First-principles data

With GGA-PBEsol, we obtain for SnHgAg2S2Se2 in Fmm2, No. 42 ((001) in-plane biaxial strain of -2.4%) a cell volume per atom of 25.2 Å^3/atom. With BEEF-vdW, we obtain for Ti2GaP in Cmcm a density of electronic states g(E) within roughly 0.2 eV on either side of the Fermi level of 0.587 states/eV per atom. With GGA-PBEsol, we obtain for In2Ni3Ge in P6/mmm, No. 191 (-2.4% biaxial strain parallel to (11-20), zero out-of-plane strain) (remark: without LO-TO splitting) a top zone-centre optical mode of 338 1/cm. With PET-MAD-S 1.6 (machine-learned potential), we obtain for Al4Ga2P3Sb3 in P3m1, No. 156 a cell volume per atom of 24.8 Å^3/atom. With SevenNet-0 (machine-learned potential), we obtain for CoBa3O6 in C2/m, No. 12 a cell volume per atom of 16.4 Å^3/atom. Calculations on La2AlCd in P4/mmm with HSE yield a formation energy from the elements of -0.43 eV/atom. Calculations on Na2Au2Ba2TeSe3 in P1 with GGA-PBEsol yield an isotropic shear modulus μ (Hill approximation) of 10.58 GPa, an E_VRH of 28.30 GPa, a highest Gamma-point phonon wavenumber of the calculated cell of 234.8 1/cm, a NaAuBaSe2–NaAuBaTe2 mixing energy (P2/c endmembers as reference) of 4.993 meV/atom, a ν (Hill average) of 0.338 and a longitudinal sound speed in the polycrystalline material of 2.705 km s⁻¹. Calculations on AgTi6Ge in P-6m2, No. 187 with LDA+SOC (remark: doubtful: the average over energy may be far from the value at the Fermi level itself, and can even change the other way) yield a density of electronic states g(E) within roughly 0.2 eV on either side of the Fermi level of 1.169 states/eV per atom.